{"compound": "amorphous InGaZnO4 cooled from the melt at 3 K/ps", "system": "Ga atom (bonded to 4 O; 3.47 Å from the defect) at an O vacancy holding one H (charge +1; as H on metal; the missing O was bonded to 3 In; nearest metals In at 1.9 Å, In at 2.2 Å, In at 2.3 Å, Ga at 2.9 Å and Ga at 3.5 Å)", "method": "HSE06 on r2SCAN geometries", "remark": "such values missed their lab check; a learned potential made the glass", "C_Q (e²qQ/h) of ⁷¹Ga [MHz]": 11.4}